r2SCAN meta-GGA predicts that a neutral Si-on-C antisite (next to 3 Mo and 3 Ti) in Ti2MoC2Si (space group P63mc) (48-atom cell, from the pure elements) has a formation energy of 3.19 eV. MS0 predicts that a neutral As vacancy defect (Vac$_{\mathrm{As}}$) (8-fold site) in tantalum diarsenide (space group C2/m) (36-atom supercell, Ta-rich conditions) (remark: doubtful: it includes the strain energy of another functional's geometry) has a formation energy of 2.50 eV.